| crystal | space group | case | method | remark | result |
|---|---|---|---|---|---|
| 2×1-reconstructed (100) face of silicon with each row consisting of identically oriented NH₂–Si–Si–H dimers | - | band of the N-H stretch of NH bonded to Hf and Si (one mode per cell) at the reacting site after the step N-H* + Hf(NEtMe)4 → N-Hf(NEtMe)3* + HNEtMe, computational cell 1.2 nm² in area | rev-vdW-DF2 | the product may have lower forms | harmonic wavenumber 3364 cm-1 |
| amorphous mixed oxide of indium, gallium and zinc in the atomic proportions 1:4:1 | - | O atom (bonded to 2 Ga and 1 Zn; 3.55 Å from the defect) at interstitial H (charge -1; as a hydroxyl; nearest metals Zn at 2.4 Å, Ga at 2.4 Å, Ga at 2.4 Å, Ga at 2.5 Å and Ga at 2.7 Å) | r²SCAN | not checked against measurements; a learned potential made the glass; metals trap two of the electrons, and in HSE06 such forms are almost never as stable as charge +1; includes a lasting rearrangement of the glass; without the cell's charged background, about 0.2 eV higher per unit of positive charge; with the core hole its sign may differ | initial-state O 1s binding-energy shift (relative to its element's mean in the defect-free film) 0.00 eV; initial-state O 1s binding-energy shift (relative to the same atom without the defect) -0.07 eV |
| a-HfO₂ and a-SiO₂ between two TiN(001) electrodes (+1.7 O/nm²) | - | Ti atom (bonded to 1 O at 2.02 Å and 4 N at 2.04 to 2.17 Å; 2.2 Å from the defect's centre; in the electrode's outer plane against the amorphous HfO2) at an N vacancy (in the electrode's outer plane against the amorphous HfO2) in a stack | PBEsol ΔSCF on r2SCAN geometries | atoms' shifts narrowly missed their lab check; one small model of the interface; the stack has a lower, rebuilt form | core-level Ti 2p3/2 binding energy (from the Fermi level, calibrated to one measured line) 455.50 eV; core-level Ti 2p binding-energy shift (relative to the mean line inside the electrode without the defect) -0.07 eV; initial-state part of the Ti 2p shift (relative to the mean line inside the electrode without the defect) -0.01 eV; final-state (screening) part of the Ti 2p shift (relative to the mean line inside the electrode without the defect) -0.06 eV |
| reaction AlH(CH3)2* → AlH(CH3)* + CH3* on Al-terminated RuAl(100) precovered with 2.5 Me-amd per nm² | - | 1.61 nm² cell, Me-amd: N,N'-dimethylacetamidinate | RPBE//rev-vdW-DF2 | this method puts whole depositions too far uphill | reaction energy (each species adsorbed separately) 0.07 eV |
| diffusion of the pair of substitutional P and a vacancy on Ni sites along the (011) twin boundary in MnP-type NiSi | - | - | RPBE | not checked against measurements; the defect's lowest form includes an antisite, and might come apart | segregation energy from the same defect in bulk NiSi (negative if bound) -0.54 eV |
| ZnInGaO4 | R3m | As on In's site, ordered model, neutral, 1e20 defects/cm³ | HSE06 (partly with r2SCAN force constants) + T-matrix and Boltzmann transport | the same calculation in r2SCAN missed its lab check; the real, disordered material conducts heat much less well | lattice thermal conductivity at 300 K (along c) 15.8 W/(m K) |
| amorphous In-Ga oxide (In:Ga = 3:1) | - | Ga atom (bonded to 5 O; 3.04 Å from the defect) at an O vacancy with one H 2.6 Å away (charge -1; as H on metal; the missing O was bonded to 3 In; the metals nearest to the vacant site are In at 1.6 Å, In at 2.2 Å, In at 2.5 Å, In at 2.8 Å and Ga at 3.0 Å) | HSE06 on r2SCAN geometries | such values missed their lab check; a learned potential made the glass; it may ionize in a larger cell; metals trap two of the electrons, and in HSE06 such forms are almost never as stable as charge +1 | quadrupole coupling C_Q of ⁷¹Ga 23.4 MHz |
| In-Ga-O in the amorphous phase (In:Ga at. ratio 2:1) | - | O atom (bonded to 3 In and 1 Ga; 3.65 Å from the defect) at interstitial H (charge -1; as H on metal; nearest metals In at 1.8 Å, In at 2.0 Å, Ga at 2.4 Å, Ga at 3.3 Å and Ga at 3.6 Å) | HSE06 on r2SCAN geometries | such values missed their lab check; a learned potential made the glass; usually not the lowest form at this charge | quadrupole coupling C_Q of ¹⁷O -0.91 MHz |
| gaseous InFCl2 | - | name: dichlorofluoroindium | G0W0@ωB97X-D3(BJ)//ωB97X-D3(BJ) | not checked against measurements | binding energy of occupied level 8 (counted from the highest, with levels of like energy grouped) 16.0 eV; binding energy of occupied level 9 (counted from the highest, with levels of like energy grouped) 25.0 eV; binding energy of occupied level 10 (counted from the highest, with levels of like energy grouped) 26.7 eV; binding energy of occupied level 11 (counted from the highest, with levels of like energy grouped) 27.0 eV; binding energy of occupied level 12 (counted from the highest, with levels of like energy grouped) 35.4 eV |
| AlN | - | C incorporated on the N sublattice complexed with S incorporated on the N sublattice (C_N–S_N), charge +1, Cs symmetry, atom: the defect's C, with 4 Al as neighbours | r²SCAN | - | single-atom (Einstein) wavenumber (stiffest axis, with all other atoms held) 733 cm-1; single-atom (Einstein) wavenumber (middle axis, with all other atoms held) 717 cm-1; single-atom (Einstein) wavenumber (softest axis, with all other atoms held) 562 cm-1 |
| Mo(110)/wz-Al₀.₆₇Sc₀.₃₃N(0001)/Mo(110) heterostructure under short-circuit conditions | - | 8 cation planes thick, ordered alloy with zigzag chains of the rarer cation, bcc Mo strained to fit the film, abrupt single-domain model, with Ru in place of the metal of the electrode's first plane at its top interface | r2SCAN+rVV10 | not checked against measurements; an electrode reconstructed | difference between the polarities in the two interfaces' mean electron barrier (polarized up minus down) -0.30 eV; energy difference between the polarities (polarized up minus down) -0.80 J/m²; voltage on the top electrode that makes both polarities equally stable (to first order) 0.37 V |
| CF₂ adsorbed on fluorinated α-Al₂O₃(11̄02) with 8.2 terminal F and 8.2 bridging F per nm² | - | not dissociated, surface concentration 0.82E14 cm-2 | RPBE-D3//r2SCAN+rVV10 | not checked against measurements; the surface is metastable, as it has a lower form; a bond of the surface opens | adsorption energy (negative if bound) -1.30 eV |
| one adsorbed S atom on the bare (110) surface of InAs | - | - | r2SCAN+rVV10 | this method missed its lab check on barriers | hopping diffusion barrier in the easiest direction 0.821 eV; hopping diffusion barrier in the second easiest direction 1.208 eV |
| MgZn₃Se₄ | P4̄3m, #215 | C incorporated on the Se sublattice (C_Se), ordered alloy | r2SCAN with HSE06 band edges | a charge may not be stable; a further charge may be stable | highest stable charge 3 e |
| 4H-SiC(0001), with one OH on each top Si atom | - | ordered monolayer of the aminosilane C15H35NSi (O-H* + R-SiMe2(NMe2) → O-SiMe2R* + HNMe2, R = undecyl), 2.44 molecules per nm², 1 per cell | optB88-vdW on rev-vdW-DF2 geometries | this kind of calculation missed its lab check; on the hexagonally stacked one of this polytype's two terraces; such changes were mostly too negative; the uncoated slab has two close forms, which differ in work function | change in work function on coating (the step in the vacuum level, with no band bending) -0.23 eV |
| cuprite Cu₂O | - | Zn incorporated on the Cu sublattice complexed with Zn incorporated on the Cu sublattice (Zn_Cu–Zn_Cu), most stable configuration of each charge state | HSE | the supercell may bias an open shell's anisotropy; not checked against measurements | slope of the formation energy with tensile biaxial strain in the (001) plane (charge +1, Fermi level at the valence band top, minimum over orientations) -36 meV/%; slope of the formation energy with tensile biaxial strain in the (001) plane (charge +1, Fermi level at the valence band top, maximum over orientations) 0 meV/%; slope of the formation energy with tensile strain under uniaxial stress along [110] (charge +1, Fermi level at the valence band top, minimum over orientations) -16 meV/%; slope of the formation energy with tensile strain under uniaxial stress along [110] (charge +1, Fermi level at the valence band top, maximum over orientations) 0 meV/% |
| C GB diffusion, Σ5 (001) twist boundary in fcc Cu | - | - | RPBE | the same calculation in r2SCAN missed its lab check; may depend on the cell's width | activation energy including any defect formation (along [-130]) 0.60 eV; activation energy in the easiest direction minus the bulk's -0.46 eV; activation energy in the easiest direction minus the bulk's, plus the segregation energy -1.06 eV |
| hydroxylated hexagonal La2O3(0001), with 10.0 OH per nm² | - | O atom (bonded to H and C, and to La of the surface; donating an H bond to O) of intact adsorbed MeOH, coverage 0.83 per nm² | r2SCAN ΔSCF on r2SCAN+rVV10 geometries | its lab check passed, but had no case like this; one of several forms of this termination; the surface is metastable, as it has a lower form; the substrate's O line converged slowly; a bond of the surface opens; a little less sure, as it converged slowly | core-level O 1s binding-energy shift (relative to the substrate's own line) 4.30 eV; final-state (screening) part of the O 1s shift (relative to the substrate's own line) 1.91 eV |
| Mg/W co-doped orthorhombic Pbcn HfO₂ with 6.25% Mg and 6.25% W on the cation sites | - | fully relaxed, single Hf₂₈Mg₂W₂O₆₄ SQS | GGA-PBEsol | not checked against measurements | shortest edge of the pseudocubic cell 4.879 Å; middle edge of the pseudocubic cell 5.187 Å; longest edge of the pseudocubic cell 5.710 Å |
| Mo3Si | Pm-3n | Nb migration by the vacancy mechanism, on Mo's site, paired with a vacancy of Mo, rich limits set by the pure elements or spontaneous vacancies, ignoring other compounds | optB86b-vdW on r2SCAN geometries | the same calculation in r2SCAN missed its lab check; diffusion in real samples may be far faster | activation energy of diffusion with equilibrium vacancies (Mo-rich) 5.23 eV; activation energy of diffusion with equilibrium vacancies (Si-rich) 4.82 eV |
| amorphous mixed oxide of indium, gallium and zinc in the atomic proportions 2:1:3 | - | O atom (neighbours Zn at 1.92 Å (which has 4 O), In at 2.04 Å (5 O), In at 2.06 Å (6 O)), defect-free, melt-quenched sample 1, broadened by 1 eV, energy scale aligned to the experimental peak of ZnO | r2SCAN with a full core hole | such values missed their lab check; a learned potential made the glass | onset of the O K-edge absorption (where the cross-section reaches 0.25 Mb) 531.29 eV; centroid of the O K-edge absorption (over 528 to 548 eV) 538.52 eV; peak energy of the O K-edge absorption (1st of 3 peaks) 534.6 eV; peak energy of the O K-edge absorption (2nd of 3 peaks) 536.7 eV; peak energy of the O K-edge absorption (3rd of 3 peaks) 538.8 eV |
| tetragonal (P42/nmc) Hf₀.₅Zr₀.₅O₂:Ba with Ba at a cation-site fraction of 3.12% and compensating V_O at an O-site fraction of 1.56% | - | lattice-matched to the polar phase's (111) plane under +3% biaxial strain, own minimum-energy orientation, cation disorder from a single Zr₁₆Hf₁₅BaO₆₃ SQS | HSE06 on r2SCAN+rVV10 geometries | the same calculation in r2SCAN+rVV10 missed its lab check; the tetragonal cell is distorted, and is tetragonal only on average | energy relative to the polar Pca21 film 27.1 meV per formula unit |
| hydroxylated bixbyite In₂O₃(111) surface with 3.4 bridging OH groups per nm² | - | O atom (in CH4GaO; bonded to H and Ga; accepting an H bond from O) of the adsorbed product of the step O-GaMe2* + H2O → O-GaMe(OH)* + CH4 (earlier: GaMe3 binds at O-H and loses Me as CH4), adsorbed at a surface density of 0.56 × 10¹⁴ per cm² | PBEsol ΔSCF on r2SCAN+rVV10 geometries | its lab check passed, but had no case like this; the product may have lower forms | core-level O 1s binding energy (from the vacuum level of the adsorbate-free surface, calibrated to one measured line) 536.14 eV; core-level O 1s binding-energy shift (relative to the substrate's own line) 2.08 eV |
| gas-phase addition MoO2(acac)2 + BH3 → MoH(O)(BH2O)(acac)2 | - | acac: acetylacetonate | ωB97M-V//ωB97X-D3(BJ) | - | Eckart tunneling factor at the highest transition state (100 °C) 1; Eckart tunneling factor at the highest transition state (200 °C) 1; Eckart tunneling factor at the highest transition state (300 °C) 1; Eckart tunneling factor at the highest transition state (400 °C) 1 |
| Al(CH₃)₃* → Al(CH₃)₂* + CH₃* on Ti-precovered, Al-terminated Al₃Ti(110) (17.9 Ti/nm²) | - | slab area 1.4 × 10⁻¹⁴ cm² per cell | harmonic transition-state theory on optB88-vdW//rev-vdW-DF2 | the same calculation in rev-vdW-DF2 missed its lab check on clean surfaces' barriers; the surface itself rearranges; the program warned about an electronic state; an adsorbed state may be short-lived; it may split as it lands; no saddle was found on the path | log10 of the forward rate constant in s⁻¹ (200 °C) 11.9; log10 of the forward rate constant in s⁻¹ (300 °C) 12.1; log10 of the forward rate constant in s⁻¹ (400 °C) 12.3 |
| α-cristobalite SiO₂(101) slab with single (Q3) silanols at a coverage of 4.9 nm⁻² | - | C atom (in C10H26HfN3; bonded to 2 H, N and C; one of 5 alike) of the adsorbed product of the step O-Hf(NEt2)3* → O-Hf(NHEt)(NEt2)2* + CH2=CH2 (earlier: Hf(NEt2)4 binds at O-H and loses NEt2 as HNEt2), adsorbed at a surface density of 0.61 × 10¹⁴ per cm² | PBEsol ΔSCF on r2SCAN+rVV10 geometries | not checked against measurements; the product may have lower forms | core-level C 1s binding-energy shift (relative to C bonded to 2 H, N and C in gaseous Hf(NEt2)4, a mean over 8 such atoms) 0.07 eV |
| reaction CuCl* + H* → Cu* + HCl* on Al/Cu-terminated θ-CuAl2(101) | - | - | harmonic transition-state theory on rev-vdW-DF2 | this method missed its lab check on barriers; the saddle is only one stage's, and another may be higher; DFT didn't follow the whole path | log10 of the forward rate constant in s⁻¹ (200 °C, per site at unit coverages) -2.4; log10 of the forward rate constant in s⁻¹ (300 °C, per site at unit coverages) 0.4; log10 of the forward rate constant in s⁻¹ (400 °C, per site at unit coverages) 2.4; log10 of the backward rate constant in s⁻¹ (300 °C, per site at unit coverages) 11.3 |
| MgZn₇Se₈ | F4̄3m, #216 | Fe interstitial (Feᵢ), ordered alloy | r2SCAN with HSE06 band edges | a lower state may be missing; a further charge may be stable; a charge may not be stable | highest stable charge 3 e |
| β-Si₃N₄(0001) with NH₂ and NH coverages of 6.0 and 6.0 nm⁻² | - | band of the antisymmetric N-H stretch of weakly hydrogen-bonded NH2 bonded to Si (7 modes per cell) at the reacting site before the step N-H* + HfI4 → N-HfI3* + HI, computational cell 1.5 nm² in area | r2SCAN+rVV10 | - | mean length of the stretching bonds 1.011 Å; Cartesian force constant between the bond's two atoms (along the bond) 41.8 eV/Å²; hydrogen-bond length from H to N 2.24 Å |
| reaction Ru(CH2CHCHCH2)(PhEt)(g) + 2 CH3OH(g) → Ru(s) + 6 C2H4(g) + 2 CO(g) | - | PhEt: ethylbenzene | optB88-vdW//rev-vdW-DF2 | this method missed its lab check, putting depositions too far uphill | electronic reaction energy 3.83 eV; reaction free energy with each gas at 1 bar (200 °C) -0.60 eV; reaction free energy with each gas at 1 bar (300 °C) -1.42 eV; reaction free energy with each gas at 1 bar (400 °C) -2.22 eV |
| Hf₀.₅Zr₀.₅O₂:Y,P (3.12 and 3.12 cat%, respectively) in the monoclinic P21/c phase | - | fully relaxed, single Hf₁₅Zr₁₅YPO₆₄ SQS | r2SCAN+rVV10 | not checked against measurements | shortest edge of the pseudocubic cell 5.139 Å; middle edge of the pseudocubic cell 5.180 Å; longest edge of the pseudocubic cell 5.313 Å |
| Cl loss from SiH₃Cl* to give SiH₃* and Cl* on the Si-terminated (101̄2) facet of TaSi₂ already carrying 7.9 Br adatoms per nm² | - | slab area 1.53 × 10⁻¹⁴ cm² per cell | RPBE//rev-vdW-DF2 | the layer has a lower arrangement that the search missed; the surface itself rearranges; the layer rearranges into a higher form than its reference, and a lower one may exist; may include a further rebuilding of the surface; it binds differently on the clean surface | energy of the transition state less that on the clean surface, both relative to the gas 2.84 eV |